FeSi-type OsSi by Boltzmann equation in r2SCAN => fractional contribution of intermode tunnelling to κph at T = 300 K from the phonon Boltzmann equation in r2SCAN 0.46 %, r2SCAN Boltzmann-transport lattice thermal conductivity anisotropy (highest/lowest direction) at 300 K 1.00, smallest eigenvalue of the κL tensor at 300 K (r2SCAN-BTE) 18.01 W m-1 K-1, r2SCAN BTE mode-averaged phonon linewidth normalized by frequency at 300 K 0.48 %, average lattice thermal conductivity at 300 K (r2SCAN) 18.01 W m-1 K-1